free-standing HfO$_{2}$ slab (parent phase: monoclinic P21/c, orientation: (111), cation layers: 5), H$_{2}$O adsorbed on both faces, 2 per 49 Å² on each
functional: r2SCAN on r2SCAN+rVV10 geometries
remark: not checked against measurements; sensitive to the arrangement of H
magnitude of the difference between its faces' vacuum levels: 0.00 eV

free-standing ZrO$_{2}$ slab (parent phase: monoclinic P21/c, orientation: (001), cation layers: 6), with 2 NH in place of 2 O per face in a 27 Å² surface unit cell
functional: r2SCAN on r2SCAN+rVV10 geometries
remark: not checked against measurements; sensitive to the arrangement of H
magnitude of the difference between its faces' vacuum levels: 0.00 eV